Calculated properties

## Si(100)-(2×1), with one NH2 and one H on each dimer, and every NH2 on the same side of the row, recoil ejection of SiH from the surface, single 9.659 eV recoil event, entire SiH fragment knocked perpendicularly away from the surface, initially held by 3 Si–Si bonds with its Si atom 2.28 Å lower than the highest atom, lateral cell area 1.18 nm², 0 K
r2SCAN molecular dynamics results
out-of-plane translational kinetic energy of the SiH group at time 80.19 fs: 0.87 eV
out-of-plane translational kinetic energy of the SiH group at time 102.65 fs: 0.61 eV
out-of-plane translational kinetic energy of the SiH group at time 131.22 fs: 0.38 eV

## α-cristobalite SiO2(101) with 4.9 Si-H per nm², recoil ejection of SiH from the surface, 23.13 eV of recoil energy imparted along the outward normal to the entire SiH moiety, attached via 3 Si–O bonds with its Si lying 1.35 Å beneath the topmost atom, 1.63 nm² simulation cell, 0 K, single run
r2SCAN molecular dynamics results
out-of-plane translational kinetic energy of the SiH group at time 4.42 fs: 20.06 eV
out-of-plane translational kinetic energy of the SiH group at time 9.01 fs: 14.37 eV
out-of-plane translational kinetic energy of the SiH group at time 14.61 fs: 8.97 eV
out-of-plane translational kinetic energy of the SiH group at time 21.82 fs: 5.71 eV
out-of-plane translational kinetic energy of the SiH group at time 30.76 fs: 3.96 eV
out-of-plane translational kinetic energy of the SiH group at time 42.21 fs: 2.50 eV